Calculated properties

LiRuGe4 (I4/mcm) by r²SCAN → bulk modulus 94 GPa
Th2SiCl2 (P-3m1) by r2SCAN+D4 → bulk modulus 33 GPa
copper vanadium oxide (CuVO₃) (R3c) by r²SCAN → bulk modulus 155 GPa
Ba2ZrO3 (Immm) by r2SCAN+rVV10 → bulk modulus 87 GPa